r²SCAN+rVV10 gives a 4-atom Co cluster on α-cristobalite SiO2(101) with 4.9 Si-CH3 per nm² (lowest form found, unreacted with the surface) (remark: this method missed its lab check; an atom lies within the surface; rests on an intact structure that is metastable against reacting with the surface) an E_detach (one atom to an isolated adatom) of 2.40 eV.

PBEsol gives W_5 on NH-terminated TiN(111), NH filling every site of the next N layer (lowest form found, unreacted with the surface) (remark: the same calculation in r2SCAN+rVV10 missed its lab check; a larger cell may hold a lower, longer shape; rests on an intact structure that is metastable against reacting with the surface; an idealized termination) an E_detach (one atom to an isolated adatom) of -0.06 eV.